Calculated properties

[HSE06 on r2SCAN geometries] amorphous indium gallium oxide with an atomic In:Ga ratio of 3:1, 108 O atoms, quenched structure 5, no defects (remark: such values missed their lab check; a learned potential made the glass): mean absolute ¹⁷O quadrupolar coupling constant C_Q over all sites = 3.27 MHz, average magnitude of C_Q(¹⁷O) for the 41 O atoms bonded to 3 metals = 4.74 MHz, average magnitude of C_Q(¹⁷O) for the 66 O atoms bonded to 4 metals = 2.38 MHz
[LAK on r2SCAN geometries] amorphous multicomponent oxide with In, Ga and Zn cations in a mole ratio of 5:1:6, defect-free (remark: such values missed their lab check; a learned potential made the glass): per-sample mean magnitude of the ¹⁷O nuclear quadrupole coupling constant C_Q, averaged across 7 quenched samples = 2.76 MHz, ¹⁷O ⟨abs(C_Q)⟩ (min over 7 quenched cells) = 2.49 MHz, mean absolute C_Q(¹⁷O), max. of 7 quenched samples = 2.86 MHz, 1σ configurational spread of the mean ¹⁷O quadrupole coupling magnitude C_Q among 7 quenched configurations = 0.13 MHz, average absolute ⁶⁷Zn quadrupole coupling constant C_Q over 7 quenched models = 21.1 MHz, mean size of the quadrupole coupling C_Q of ⁶⁷Zn, lowest of 7 quenched samples = 20.4 MHz